Calculated properties

formula, space group, system, functional, remark, specific surface energy [J/m²], experiment
PtIn4, P4/nbm, "(101) surface, 8.5 Å film", WC, doubtful: it includes the strain energy of another functional's geometry, 0.79, -
tetragonal Ba4CaAg, "P4/mmm, no. 123", "(110) surface plane, 11.6 Å thick film", r²SCAN+SOC, doubtful: it includes the strain energy of another functional's geometry, 0.35, -
LaSb, P4/mmm, "(110) surface, 8.8 Å film", r2SCAN, -, 0.72, -
tetragonal Pt, "I4/mmm, no. 139", "(110) surface plane, 21.3 Å thick film", r2SCAN, -, 1.61, Pt (phase not stated): mean surface energy 2.28 J/m² (at melting point)
IrCo2Ni, P-6m2, "(11-20) surface, 3.9 Å film", HSE03, doubtful: it includes the strain energy of another functional's geometry, 2.02, -
HfO2, Pbcn, "(100) surface, 9.8 Å film", LDA, doubtful: it includes the strain energy of another functional's geometry, 2.06, -
trigonal Rb2LiCoCl6, "P-3m1, no. 164", "(11-20) surface plane, 6.8 Å thick film", HSE06, -, 0.16, -
orthorhombic HfTa5W6, "Immm, no. 71", "(001) surface plane, 20.5 Å thick film", HSE06, doubtful: it includes the strain energy of another functional's geometry, 3.18, -